DFT results

| compound | case | functional | remark | result |
|---|---|---|---|---|
| the reaction CH3CH2OH* → CH2CH2OH* + H* on Ru(0001) precovered with 9.8 O per nm² | 1.02 nm² cell | optB88-vdW//rev-vdW-DF2 | the same calculation in rev-vdW-DF2 missed its lab check on clean surfaces' barriers; any barrier to entering the layer is left out | transition-state energy relative to the gas-phase reactant -0.18 eV |
| CH₃CH₂I(ad) → C₂H₅(ad) + I(ad) on EtCp/Ir(111) (EtCp precoverage 1.9 × 10¹⁴ cm⁻²) | 1.61 nm² of surface per periodic cell | rev-vdW-DF2 | this method missed its lab check on clean surfaces' barriers; any barrier to entering the layer is left out; further bonds break past the saddle | transition-state energy relative to the gas-phase reactant -0.58 eV |
| bond-breaking step MoO₂Br₂* → MoOBr₂* + O* on aluminum-precovered molybdenum (321), 5.4 Al nm⁻² | 1.11 nm² of surface per periodic cell | RPBE//rev-vdW-DF2 | - | transition-state energy relative to the gas-phase reactant -2.99 eV; coverage-induced shift of the transition-state energy from its clean-surface value, both relative to the gas phase 1.20 eV |